PBE+D3(BJ) gives ZrSnS2Se2 (P3m1) (+1% uniaxial strain along [1-100]) (remark: doubtful) a directionally averaged hole effective mass (harmonic mean) of 0.312 mₑ.
GLLB-SC predicts that BaCaTi2O6 (No. 123) (remark: doubtful) has a directionally averaged hole effective mass (harmonic mean) of 1.810 mₑ.